At the HSE06@PBE level, a two-dimensional crystal of LiSbO$_{2}$ in #99 (4-layer-thick film) (remark: doubtful) shows a CBM depth below vacuum of 3.41 eV.
According to r2SCAN+rVV10, a two-dimensional crystal of GeBi$_{2}$Te$_{4}$ in #166 (2-layer-thick film) has a CBM depth below vacuum of 4.22 eV.
At the PBE0@PBE level, a two-dimensional crystal of InGa$_{7}$Se$_{8}$ shows a CBM depth below vacuum of 3.19 eV.
According to DFT-PBEsol, GeSiO$_{4}$ (001) in #4 (14.1 Å slab) has a CBM depth below vacuum of 5.23 eV.
According to PBE+D3(BJ), a two-dimensional crystal of Sb$_{2}$Se$_{2}$Te in #160 (2-layer-thick film) (remark: doubtful) has a CBM depth below vacuum of 4.21 eV.
According to HSE06+D3(BJ), Cu$_{2}$CdTiS$_{4}$ (100) in #121 (13.6 Å slab) has a CBM depth below vacuum of 5.65 eV.
At the DFT-PBE level, MgPb$_{4}$SnS$_{6}$ (110) in #10 (10.8 Å slab) shows a CBM depth below vacuum of 3.97 eV.
According to DFT-PBEsol, the (001) surface of AlTaO4 in P2/c (4.9 Å film) has a CBM depth below vacuum of 4.12 eV.
At the DFT-r2SCAN level, t-hafnium oxide (100) (7.1 Å slab) shows a CBM depth below vacuum of 1.79 eV. As measured, HfO2 (phase not stated) has an electron affinity of 2.7 eV.
At the DFT-HSE06 level, the (100) surface of In3GaTe2Se2 in C2 (4.1 Å film) shows a CBM depth below vacuum of 3.64 eV.
At the optB88-vdW level, the (110) facet of tin disulfide (SnS$_{2}$) in #205 (4.5 Å slab) shows a CBM depth below vacuum of 4.58 eV. Measurements on SnS2 (P-3m1) find an electron affinity of 4.16 eV (single crystal, 300 K, slight surface contamination, possible band bending, XPS and IPES).
According to DFT-PBE, a two-dimensional crystal of InBiBr$_{6}$ has a CBM depth below vacuum of 4.38 eV.
At the DFT-HSE06 level, a two-dimensional crystal of BiSbTe$_{3}$ in #12 (2-layer-thick film) shows a CBM depth below vacuum of 4.24 eV.
At the HSE06@PBE level, GaAlO$_{3}$ (11$\bar{2}$0) in #161 (4.9 Å slab) shows a CBM depth below vacuum of 4.62 eV.
According to DFT-r2SCAN, Ga$_{4}$P$_{2}$AsSb (11$\bar{2}$0) in #160 (4.1 Å slab) has a CBM depth below vacuum of 3.61 eV.
At the HSEsol level, Cd$_{5}$S$_{2}$Se$_{2}$Te (100) in #119 (8.6 Å slab) shows a CBM depth below vacuum of 4.08 eV.
At the PBE0@PBE level, a two-dimensional crystal of W$_{2}$MoS$_{3}$Se$_{3}$ (remark: doubtful) shows a CBM depth below vacuum of 3.03 eV.
At the DFT-PBE level, the (11-20) surface of Al3As2Sb in P3m1 (10.3 Å film) shows a CBM depth below vacuum of 4.48 eV.
At the rVV10 level, InGa$_{2}$As$_{3}$ (100) in #119 (10.4 Å slab) shows a CBM depth below vacuum of 4.46 eV.
According to AM05, Al$_{2}$AsBi (11$\bar{2}$0) in #156 (8.6 Å slab) has a CBM depth below vacuum of 3.44 eV.
At the DFT-PBEsol level, In$_{3}$PAsSb (010) in #44 (8.7 Å slab) shows a CBM depth below vacuum of 4.06 eV.
At the DFT-r2SCAN level, a two-dimensional crystal of ZrTiN$_{2}$Cl$_{2}$ in #10 (2-layer-thick film) shows a CBM depth below vacuum of 5.55 eV.
According to PW91, Cd$_{4}$HgTe$_{5}$ (11$\bar{2}$0) in #160 (6.9 Å slab) has a CBM depth below vacuum of 3.52 eV.
According to HSE06@PBE, a two-dimensional crystal of CaH$_{4}$CdO$_{4}$ in #10 (3-layer-thick film) has a CBM depth below vacuum of 1.55 eV.
According to DFT-HSE06, a two-dimensional crystal of W$_{2}$S$_{3}$Se in #10 (1-layer) (remark: doubtful) has a CBM depth below vacuum of 3.33 eV.
According to DFT-PBEsol, SnSiO$_{4}$ (010) in #65 (6.4 Å slab) has a CBM depth below vacuum of 5.94 eV.
At the DFT (LDA) level, a sheet of GaS in R3m (1 layer) shows a CBM depth below vacuum of 4.04 eV.
At the PBE+D3(BJ) level, a (10$\bar{1}$0) thin film of magnesium telluride (MgTe) (thickness ≈ 7 Å, S substituted for the outermost Te) shows a CBM depth below vacuum of 4.16 eV.
According to DFT-PBEsol, a sheet of beta-GaSe in P63/mmc (3 layers) has a CBM depth below vacuum of 4.15 eV. Measurements on GaSe (phase not stated) find an electron affinity of 3.35 eV.
According to DFT-PBEsol, the (11-20) surface of SiGe in R-3m (4.0 Å film, hydrogen-capped) has a CBM depth below vacuum of 3.03 eV.
According to HSE06@PBE, a (110) thin film of silicon disulfide (SiS$_{2}$) (thickness ≈ 10 Å, Se substituted for the outermost S) has a CBM depth below vacuum of 3.88 eV.
According to LAK, a two-dimensional crystal of Si$_{3}$H in #164 (2-layer-thick film) has a CBM depth below vacuum of 3.43 eV.